Computed values

Q: What does PBE give for titania [Pnma]?
A: The frequency of the lowest Γ-point optical mode (negative values denote imaginary frequencies) is 19.69 cm⁻¹, the mean electronic dielectric constant ε_∞ is 4.350 and the directionally averaged long-wavelength refractive index is 2.086.
When TiO2 (anatase, I41/amd) is measured, the refractive index is 2.534 (single crystal, at 589 nm, mean of principal indices). When TiO2 (rutile, P42/mnm) is measured, the electronic permittivity is 7.33 (low temperature).

Q: What does MACE-MPA-0 (machine-learned potential) give for Pb2ZrTaO6 [P4/mmm]?
A: The formation enthalpy is -2.4 eV per atom.

Task: estimate the PBE0@PBE result for tungsten diselenide [R3m] (on the lattice of WS2).
Answer: calculated band gap 1.7 eV
When unstrained WSe2 (phase not stated) is measured, the band gap is 1.2 eV (layer-type structure).

Task: estimate the r2SCAN result for SrCaS2 [P4/mmm].
Answer: θ_D^el 392.3 K

Task: estimate the MEAM (force field) result for 6H-silicon carbide (started as P63mc (form 1)).
Answer: total-energy difference E − E_P3m1 0.52 meV/atom

Q: What does GFN1-xTB (tight binding) give for ordered Sn0.375Ge0.375Si0.25 [P3m1]?
A: The B_0 is 64 GPa.

Q: What does PBE give for V2HfSi [Fm-3m] (remark: doubtful)?
A: The calculated band gap is 0.0 eV.

Q: What does PET-OMAD-S (machine-learned potential) give for HfZrW3Ti3Si8 [Pmm2] (+1.2% biaxial strain in the (001) plane)?
A: The V/N is 15 Å3/atom.

Q: What does LDA give for lithium aluminum selenide [R-3m] (remark: without LO-TO splitting)?
A: The highest optical phonon frequency at Γ is 414 cm⁻¹.

Q: What does PBE0@PBE give for SnHfO4 [P-42_1m]?
A: The calculated band gap is 5.2 eV.

Task: estimate the PW91 result for TaWGe [P3m1].
Answer: electronic DOS in a window of about ±0.2 eV centered on the Fermi energy 0.568 states/eV per atom and mean carrier speed at the Fermi energy 4.550 10⁵ m/s

Task: estimate the GFN1-xTB (tight binding) result for ordered Ge0.6Si0.4 [R3m].
Answer: V/N 23 Å3/atom

Task: estimate the GFN1-xTB (tight binding) result for ordered Ga0.75Al0.25As [P3m1] (remark: without LO-TO splitting).
Answer: highest optical phonon frequency at Γ 329 cm⁻¹

Q: What does PBE+D3 give for MgCdZnO3 [Cm]?
A: The calculated band gap is 0.9 eV.

Q: What does Stillinger-Weber (force field) give for ordered HgSe0.5Te0.5 [R3m] (remark: without LO-TO splitting)?
A: The highest optical phonon frequency at Γ is 206 cm⁻¹.

Q: What does r2SCAN give for ordered PbGe0.5Si0.5O4 [Cmm2] (remark: without LO-TO splitting)?
A: The highest optical phonon frequency at Γ is 785 cm⁻¹.